Computed values

GGA-PBEsol run on TaH (P4/nmm, No. 129) finished: resistivity at 300 K of a square wire 8 nm wide = 26.9 μΩ cm